Simulation summary

optB88-vdW//rev-vdW-DF2 run on CH₃CH₂CH* → CH₃CH₂C* + H* on Ir(100) (remark: the same calculation in rev-vdW-DF2 missed its lab check) finished: reaction barrier measured from the adsorbed reactant = 0.24 eV